Computed values

DFT-r2SCAN predicts that an O atom (bonded to 1 In and 2 Ga; 3.68 Å from the defect) at interstitial H (charge -1; as a hydroxyl; nearest metals Zn at 2.5 Å, Ga at 2.6 Å, In at 2.7 Å, Zn at 2.8 Å and Ga at 3.0 Å) in low-density amorphous InGaZnO4 (5.53 g/cm³) (remark: such values missed their lab check; a learned potential made the glass; the structure isn't a minimum in HSE06; metals trap two of the electrons, and in HSE06 such forms are almost never as stable as charge +1; includes a lasting rearrangement of the glass) has a ¹⁷O C_Q of 5.08 MHz and an asymmetry ηQ of the quadrupole coupling tensor of 0.54.